First-principles data

Q: What does r2SCAN+rVV10 give for Ge2Te3 (P-31m)?
A: The heat of formation is -0.03 eV per atom.

Task: estimate the r²SCAN result for YCu2Zn9 (I41/amd).
Answer: heat of formation -0.27 eV per atom

Task: estimate the r²SCAN result for Au2BaKSb2 (P-3m1).
Answer: heat of formation -0.78 eV per atom

Task: estimate the r2SCAN+rVV10 result for La5Te7 (P-1).
Answer: heat of formation -1.80 eV per atom

Task: estimate the r2SCAN+rVV10 result for PtLu2 (Pnma).
Answer: heat of formation -1.04 eV per atom

Q: What does r²SCAN give for Nb3Zr15LiC15 (C2/m) (no spin)?
A: The heat of formation is -0.75 eV per atom.

Q: What does r²SCAN give for orthorhombic Cu2GeSe3 (Imm2)?
A: The heat of formation is -0.29 eV per atom.
As measured, it has a formation enthalpy of -173.9 kJ/mol (298 K, EMF).

Q: What does r2SCAN+rVV10 give for rock-salt SrS (Fm-3m)?
A: The heat of formation is -2.49 eV per atom.
As measured, it has a formation enthalpy of -110 kcal/mol (298 K).

Q: What does r²SCAN give for Zr5N2 (C2/c)?
A: The heat of formation is -1.17 eV per atom.

Q: What does PBEsol give for rock-salt BiY (Fm-3m)?
A: The heat of formation is -0.97 eV per atom.
In the lab, BiY (Fm-3m) shows a formation enthalpy of -0.954 eV/atom (NaCl type).

Task: estimate the r2SCAN+rVV10 result for Ti3Hf (P6_3/mmc).
Answer: heat of formation 0.03 eV per atom

Task: estimate the r²SCAN result for SnZrPd2 (Fm-3m).
Answer: heat of formation -0.75 eV per atom

Q: What does r²SCAN give for Fe2SiO4 (R3m)?
A: The heat of formation is -2.04 eV per atom.
In the lab, Fe2SiO4 (fayalite, Pnma) shows a formation enthalpy of -1438 kJ/mol (298.15 K).

Q: What does r²SCAN give for AlGe (P-1)?
A: The heat of formation is 0.05 eV per atom.

Q: What does r²SCAN give for BiAg3Se3 (R3c)?
A: The heat of formation is -0.21 eV per atom.

Task: estimate the r2SCAN+rVV10 result for LiGaGe (P63mc).
Answer: heat of formation -0.32 eV per atom

Q: What does r²SCAN give for Rh2PtSn4 (R-3m)?
A: The heat of formation is -0.46 eV per atom.

Task: estimate the r²SCAN result for Sn2NaP3 (Cmc2_1).
Answer: heat of formation -0.14 eV per atom

Task: estimate the r2SCAN+U+rVV10 result for pyrochlore V2Lu2O7.
Answer: heat of formation -3.19 eV per atom

Q: What does r²SCAN give for HgMg3Se4 (P-43m)?
A: The heat of formation is -1.16 eV per atom.

Task: estimate the r²SCAN result for CaReN3 (C2/c).
Answer: heat of formation -0.70 eV per atom

Q: What does r²SCAN give for Zn3Ni4Zr2 (C2/m)?
A: The heat of formation is -0.39 eV per atom.

Task: estimate the HSE06 result for Ba3SrTa2O9 (P63/mmc).
Answer: heat of formation -3.08 eV per atom

Task: estimate the r²SCAN result for BiCa2 (I4/mmm).
Answer: heat of formation -0.94 eV per atom

Q: What does r²SCAN give for ZnCuMg2 (Cmcm)?
A: The heat of formation is -0.13 eV per atom.

Task: estimate the r²SCAN result for Nb3KS6 (P-6m2).
Answer: heat of formation -1.29 eV per atom

Task: estimate the r²SCAN result for GdBa2O4 (I4/mmm).
Answer: heat of formation -2.89 eV per atom

Q: What does revTPSS give for WGe2 (Pnma)?
A: The heat of formation is -0.08 eV per atom.

Q: What does r²SCAN give for MoZrSi (Pnma)?
A: The heat of formation is -0.76 eV per atom.

Task: estimate the HSE06+D3 result for In2CuAgTe4 (I-4).
Answer: heat of formation -0.31 eV per atom

Task: estimate the r²SCAN result for Hf36O (P3m1) (no spin).
Answer: heat of formation -0.13 eV per atom

Task: estimate the r2SCAN+U+rVV10 result for SnTiO4 (Cmmm) (no spin).
Answer: heat of formation -2.63 eV per atom